Computed values

interstitial H near the interface of nitrided SiO2 on 4H-SiC(11-20) (1.5 Å into the amorphous SiO2 from interface 2, bonded to 1 N at charge +1, bonded to 1 Si at charge -1) was studied in r2SCAN meta-GGA (remark: one site in one model; one charge is only metastable; the defect moves or rebonds away from this site; its depth differs with its charge; the same calculation in HSE06 missed its lab check), where its transition level above valence band of 4H-SiC (+1/0) equals 2.96 eV. an interstitial H defect in the near-interface region of an Al2O3/4H-SiC(0001) stack (2.0 Å into the amorphous Al2O3 from interface 1, the Si face, (0001), of 4H-SiC against Al2O3, bonded to 1 O at charge +1, bonded to 2 Al at charge -1) was studied in TASK (remark: one site in one model; the same calculation in HSE06 missed its lab check), where its transition level above valence band of 4H-SiC (+1/-1) equals 2.05 eV.